Computed values

r²SCAN on HSE06 geometries run on c-silicon, H interstitial defect next to substitutional Se, charge 0, spin 1/2, about C3v symmetry, nucleus: Si with 4 Si at 2.35 to 2.36 Å, 5.84 Å from the atom with the most spin, mean of 3 alike (remark: the cell is far too small for this state; the isotropic part lacks core polarization) finished: isotropic part of the ²⁹Si hyperfine tensor = -18.2 MHz, axial component b of the ²⁹Si hyperfine tensor (A∥ = a + 2b) = -0.39 MHz
HSE06 on r²SCAN geometries run on amorphous In-Zn mixed oxide with a molar In-to-Zn ratio of 1:5, O atom (bonded to 1 In and 3 Zn; to 4 Zn without the defect; 3.75 Å from the defect) at interstitial H (charge +1; as a hydroxyl; nearest metals In at 2.5 Å, Zn at 2.5 Å, Zn at 2.6 Å, Zn at 2.8 Å and Zn at 2.8 Å) (remark: such values missed their lab check; a learned potential made the glass; includes a lasting rearrangement of the glass) finished: ¹⁷O quadrupolar coupling constant C_Q = -1.99 MHz
DFT-r2SCAN run on Mo₂C (dimolybdenum carbide) (Pbcn), O diffusing interstitially (remark: not checked against measurements; the lowest interstitial has a host atom off its site, which may take a high barrier to reach; in the undisturbed crystal it would dissolve less, bind to vacancies more strongly and perhaps move faster; reaching this path from the most stable site may cost more) finished: 3D migration energy barrier Em without zero-point correction = 2.05 eV, zero-point-corrected energy barrier to three-dimensional migration = 2.00 eV
rev-vdW-DF2 run on CH3CHCH3 adsorbed on Si/Ti-terminated Ti5Si3(0001) (remark: the program warned about an electronic state) finished: shortest C-Ti distance (adsorbate C, surface Ti) = 2.39 Å, shortest H-Ti distance (adsorbate H, surface Ti) = 2.03 Å, C–C bond distance in the adsorbate = 1.55 Å
DFT-HSE06 run on wurtzite gallium nitride, In-for-Ga substitution next to a Ca-for-Ga substitution, charge +1, spin 1, about Cs symmetry, nucleus: Ga with 4 N at 1.92 to 1.96 Å, 1.96 Å from the atom with the most spin, mean of 2 alike (remark: the isotropic part lacks core polarization) finished: isotropic hyperfine parameter a(⁶⁹Ga) = -49.5 MHz, ⁶⁹Ga anisotropic hyperfine parameter b (A∥ = a + 2b) = 0.85 MHz
LAK on r²SCAN geometries run on a-InGaZnO (In:Ga:Zn = 1:4:1), Ga atom (bonded to 4 O; 3.64 Å from the defect) at interstitial H (charge +1; as a hydroxyl; nearest metals Ga at 2.4 Å, Zn at 2.5 Å, In at 2.6 Å, In at 2.8 Å and Zn at 3.4 Å) (remark: such values missed their lab check; a learned potential made the glass) finished: nuclear quadrupole coupling constant C_Q of ⁷¹Ga = 17.1 MHz
B3LYP-D4/C-PCM run on INT2 of the aqueous Ge–Si bond cleavage in the Ge(OH)₃–SiH₃ cluster (SiGe model) by OH⁻ with N(CH₃)₄⁺, 3 further explicit waters, etchant at 1 mol/L, its parts already together, associative path; at this point: with the bond broken and a new group on the center finished: Ge–Si distance to the leaving group = 4.158 Å
ωB97X-D3(BJ) run on oxidative addition Ir(acac)(CO) (g) + GeH₄ (g) → IrH(GeH₃)(acac)(CO) (g), acac: acetylacetonate finished: entropy of reaction at 298 K and 1 bar = -139.6 J/(mol K), ΔZPE of reaction = 8.2 kJ/mol
rev-vdW-DF2 run on subsurface N (interstitial) at stepped Rh(211), N adlayer at 5.6 at./nm² (4 at./cell), most weakly held atom buried at its energetically preferred site 2.15–4.3 Å down, rest of the layer still on the surface finished: maximum host displacement Δr_max due to all N atoms in the cell = 0.23 Å, E_strain of the host lattice (whole cell, due to all N atoms) = 1.10 eV
CCSD(T)//ωB97X-D3(BJ) run on gas-phase dissociation BCpMe2 → BMe2 + Cp (remark: not checked against measurements) finished: ΔE_diss(0 K) = 3.71 eV
optB88-vdW on rev-vdW-DF2 geometries run on clean rhenium (0001) surface, ordered monolayer of the phosphonic acid C10H6F17O3P (R-PO(OH)2 → RPO3H* + ½ H2, R = 1H,1H,2H,2H-perfluorodecyl), coverage 2.54 molecules nm⁻², 1 per surface cell (remark: not checked against measurements) finished: grafting energy per molecule from the vapour onto the ungrafted surface (favourable when negative) = -3.17 eV
r²SCAN-D4//ωB97X-D3(BJ) run on bimolecular gas-phase exchange TiF₄ + GeH₄ → TiHF₃ + GeH₃F (remark: not checked against measurements) finished: enthalpy change from reactants to products at 298 K = 157.5 kJ/mol
harmonic transition-state theory on optB88-vdW//rev-vdW-DF2 run on reaction Si3H8* → SiH3SiH2SiH2* + H* on Si-terminated PtSi(011) (axes b < a < c) precovered with 4.4 PF3 per nm², simulation cell of 1.58 nm² in the surface plane (remark: the same calculation in rev-vdW-DF2 missed its lab check on clean surfaces' barriers; the layer has a lower arrangement that the search missed; the search may have missed a lower arrangement of the layer; the saddle is mainly another motion than the bond's breaking) finished: log10 of the forward rate coefficient in s⁻¹ at 200 °C = 4.6, log10 of the forward rate coefficient in s⁻¹ at 300 °C = 5.7, log10 of the forward rate coefficient in s⁻¹ at 400 °C = 6.4, log10 of the reactive sticking coefficient at 300 °C, neglecting site blocking by the layer = -4.7
rev-vdW-DF2 run on the reaction cyclo[C(CH2)CHCHCHCH]* + O* → cyclo[C(CH)CHCHCHCH]* + OH* on Ir(100) (remark: not checked against measurements) finished: reaction energy relative to isolated adsorbed species, without coadsorbate interactions = 0.08 eV
r²SCAN+rVV10 run on free-standing ZrO₂ slab (parent phase: monoclinic P21/c, orientation: (-111), cation layers: 6), with 2 H2O taken up on each face, doped with 1 Ti for Zr per 44 Å² cell, dopants in the outermost cation layer (remark: not checked against measurements) finished: mean Δ bond vector, doped vs undoped, in cation layer 1 from the dopant-side face = 0.36 Å, mean Δ bond vector, doped vs undoped, in cation layer 2 from the dopant-side face = 0.09 Å, mean Δ bond vector, doped vs undoped, in cation layer 3 from the dopant-side face = 0.05 Å, mean Δ bond vector, doped vs undoped, in cation layer 4 from the dopant-side face = 0.02 Å, mean Δ bond vector, doped vs undoped, in cation layer 5 from the dopant-side face = 0.01 Å, mean Δ bond vector, doped vs undoped, in cation layer 6 from the dopant-side face = 0.01 Å
ωB97M-V//ωB97X-D3(BJ) run on reactant complex of the gas-phase reaction HfCpCl3 + Si(OH)3(Si(OH)3) → Hf(Si(OH)3)Cl3 + Si(OH)3(cyclo[CHCHCHCHCH]), singlet; second reactant: a molecular model of an oxygen vacancy, which is an Si-Si bond; surface modeled: silica (remark: not checked against measurements) finished: enthalpy relative to the separated reactants at 298 K = -107.8 kJ/mol
TASK run on C on N's site with added H near the interface of Al2O3 on GaN(0001), in the GaN, 1.5 Å away from interface 1 with Al₂O₃, gallium face (0001) (remark: one site in one model; one charge is only metastable; includes a wider rearrangement of the stack; its depth differs with its charge; the same calculation in HSE06 missed its lab check) finished: defect transition level (+4/0) above EV of GaN = -0.29 eV, defect transition level (+2/+1) above EV of GaN = -1.70 eV
HSE06 (partly with r²SCAN force constants) + T-matrix and Boltzmann transport run on wurtzite aluminum nitride, Fe interstitial defect, orientation-averaged, 1E20 defects/cm3, defect charge +3 e, 1 unpaired e⁻, free-carrier scattering not included (remark: the same calculation in r2SCAN missed its lab check on dopants that give free carriers; the defect's scattering is probably a little low; leaves out scattering by the defect's spin or reorientation) finished: phonon thermal conductivity degradation (T = 300 K) = 55 %, thermal resistivity increment ΔW (300 K) = 3.6 m K/kW
PBE0-D3(BJ)//ωB97X-D3(BJ) run on the gas-phase dissociative ionization e⁻ + Ni(CO)2(NCMe) → Ni(CO)(NCMe) + CO⁺ + 2 e⁻, NCMe: acetonitrile (remark: not checked against measurements) finished: thermodynamic threshold energy at 0 K = 15.28 eV
HSE06 (relaxed in HSE06) run on H_i in a-InGaSnZnO (In:Ga:Sn:Zn = 2:1:1:2), 145-atom cell, configuration 6 (remark: a learned potential made the glass; not checked against measurements; the RPA puts such levels lower in energy) finished: conduction band minimum minus the (+1/-1) transition level from the lowest formation energy over sites in each charge state (only the hydride included for -1) = -1.15 eV, defect level +1/-1 below EC (positive = below the CBM), with each charge state at its minimum-energy site = -0.87 eV
transition-state theory on r²SCAN+rVV10 run on a single Ga adatom on bare anatase TiO2(101) (remark: this method missed its lab check on barriers) finished: k_hop per path along the easiest direction (T = 25 °C) = 2e+06 s⁻¹, k_hop per path along the easiest direction (T = 100 °C) = 3.5e+07 s⁻¹, k_hop per path along the easiest direction (T = 250 °C) = 9.3e+08 s⁻¹, k_hop per path along the easiest direction (T = 400 °C) = 5.7e+09 s⁻¹
DFT (LDA) run on anatase-phase TiO₂ in which 2 In and 1 W replace Ti atoms in a cell of 16 formula units, relaxed to zero stress, lowest-energy configuration sampled, SG C2, axes as in ideal anatase, a ≤ b (remark: not checked against measurements; the cell is polar, so this may be a frozen ferroelectric's response; includes local shifts around the defects) finished: ionic polarisation using formal charges = 1.0 μC/cm²
DFT-HSE06 run on ordered Hf₀.₅Zr₀.₅O₂ (Pc), Ge-for-Hf substitution, total magnetization (μB): 0 for q = 0, 1 for q = -1 (remark: one charge is never the lowest (negative U); such values missed their lab check) finished: relaxation energy in charge state 0, from the equilibrium geometry of charge state -1 = 1.84 eV
rev-vdW-DF2//r²SCAN+rVV10 run on ScF₃(100) (5-fold-coordinated site), ligand transfer F* + Al(CH3)3 → CH3* + AlF(CH3)2, which hands CH3 to a top Sc atom (originally bonded to 5 F; already with 1 CH3 in place of as many F), lateral cell area of 1.62 nm² (remark: r2SCAN+rVV10 missed its lab check on barriers; a higher saddle may lie on the way; a lower path may exist; the barrier may be largely the molecule's release from another site; the saddle may be that of another motion) finished: activation energy from the adsorbed state = 1.33 eV, transition-state energy vs. reactants at infinite separation = -0.16 eV, transition-state energy relative to the adsorbed products = 0.39 eV, overall activation barrier including product desorption (maximum energy increase from any state to a subsequent one) = 2.79 eV